Calculated properties

| crystal | case | functional | remark | result |
|---|---|---|---|---|
| amorphous Ga-Zn-O with Ga:Zn = 2:1 | O atom (bonded to 3 Ga and 1 Zn; 3.23 Å from the defect) at an O vacancy (charge 0; the missing O was bonded to 2 Ga and 1 Zn; nearest metals Ga at 1.5 Å, Ga at 1.5 Å, Zn at 2.3 Å, Ga at 2.9 Å and Ga at 3.3 Å) | DFT-r2SCAN | not checked against measurements; a learned potential made the glass; with the core hole its sign may differ | initial-state chemical shift of the O 1s binding energy from its mean in the defect-free film 0.50 eV; ΔE_B(O 1s, initial state) with respect to the same site in the defect-free cell -0.03 eV |
| amorphous In-Zn-O with In:Zn = 5:1 | O atom (bonded to 3 In; 1.73 Å from the defect) at an O vacancy holding two H (charge +2; as one H on metal and a hydroxyl; the missing O was bonded to 3 In; nearest metals In at 1.9 Å, In at 2.2 Å, In at 2.7 Å, In at 3.1 Å and In at 3.3 Å) | DFT-r2SCAN | not checked against measurements; a learned potential made the glass; without the cell's charged background, about 0.2 eV higher per unit of positive charge; with the core hole its sign may differ | initial-state chemical shift of the O 1s binding energy from its mean in the defect-free film -0.37 eV; ΔE_B(O 1s, initial state) with respect to the same site in the defect-free cell 0.48 eV |
| amorphous Ga-Zn-O with Ga:Zn = 1:5 | O atom (bonded to 2 Ga and 2 Zn; to 2 Ga and 1 Zn without the defect; 2.33 Å from the defect) at an O vacancy holding two H (charge +2; as one H on metal and a hydroxyl; the missing O was bonded to 1 Ga and 3 Zn; nearest metals Ga at 1.8 Å, Zn at 1.9 Å, Zn at 2.5 Å, Ga at 3.2 Å and Zn at 3.2 Å) | DFT-r2SCAN | not checked against measurements; a learned potential made the glass; without the cell's charged background, about 0.2 eV higher per unit of positive charge; with the core hole its sign may differ | initial-state chemical shift of the O 1s binding energy from its mean in the defect-free film 0.20 eV; ΔE_B(O 1s, initial state) with respect to the same site in the defect-free cell 0.29 eV |
| amorphous 5:1:6 indium-gallium-zinc oxide | O atom (bonded to 2 In and 3 Zn; to 1 In and 3 Zn without the defect; 2.98 Å from the defect) at an O vacancy (charge 0; the missing O was bonded to 4 Zn; nearest metals Zn at 1.5 Å, Zn at 1.6 Å, Zn at 1.7 Å, Zn at 2.9 Å and Zn at 3.2 Å) | DFT-r2SCAN | not checked against measurements; a learned potential made the glass; with the core hole its sign may differ | initial-state chemical shift of the O 1s binding energy from its mean in the defect-free film -0.17 eV; ΔE_B(O 1s, initial state) with respect to the same site in the defect-free cell 0.09 eV |
| amorphous In-Ga-Zn oxide (In:Ga:Zn = 1:1:2) | O atom (bonded to 2 In and 2 Zn; 2.73 Å from the defect) at interstitial H (charge -1; as H on metal; nearest metals Zn at 1.7 Å, Zn at 1.8 Å, Zn at 2.8 Å, Zn at 3.0 Å and In at 3.0 Å) | DFT-r2SCAN | not checked against measurements; a learned potential made the glass; usually not the lowest form at this charge; without the cell's charged background, about 0.2 eV higher per unit of positive charge; with the core hole its sign may differ | initial-state chemical shift of the O 1s binding energy from its mean in the defect-free film -0.22 eV; ΔE_B(O 1s, initial state) with respect to the same site in the defect-free cell -0.04 eV |
| amorphous 3:2:1 indium-gallium-zinc oxide | O atom (bonded to 1 In, 1 Ga and 1 Zn; 2.96 Å from the defect) at an O vacancy (charge +2; the missing O was bonded to 1 In, 1 Ga and 1 Zn; nearest metals Ga at 2.2 Å, In at 2.5 Å, Zn at 2.6 Å, In at 3.1 Å and Ga at 3.5 Å) | DFT-r2SCAN | not checked against measurements; a learned potential made the glass; without the cell's charged background, about 0.2 eV higher per unit of positive charge; with the core hole its sign may differ | initial-state chemical shift of the O 1s binding energy from its mean in the defect-free film 0.28 eV; ΔE_B(O 1s, initial state) with respect to the same site in the defect-free cell 0.17 eV |
| all-amorphous HfO₂-on-In₃GaZn₂O₈ stack | model's only O atom bonded to two Hf, one Ga and one In in the amorphous HfO2 in a stack | PBEsol on HSE06 geometries | atoms' shifts narrowly missed their lab check; one small model of the interface | initial-state O 1s core-level shift relative to the mean line inside amorphous HfO₂ 0.35 eV |
| amorphous 1:2:1 indium-gallium-zinc oxide | O atom (bonded to 1 In, 2 Ga and 1 Zn; to 1 In and 2 Ga without the defect; 1.97 Å from the defect) at an O vacancy with one H 3.9 Å away (charge -1; as H on metal; the missing O was bonded to 1 In and 2 Ga; the metals nearest to the vacant site are In at 1.4 Å, Ga at 1.7 Å, Zn at 2.2 Å, Ga at 2.8 Å and Zn at 3.6 Å) | DFT-r2SCAN | not checked against measurements; a learned potential made the glass; metals trap two of the electrons, and in HSE06 such forms are almost never as stable as charge +1; without the cell's charged background, about 0.2 eV higher per unit of positive charge; with the core hole its sign may differ | initial-state chemical shift of the O 1s binding energy from its mean in the defect-free film -0.11 eV; ΔE_B(O 1s, initial state) with respect to the same site in the defect-free cell 0.41 eV |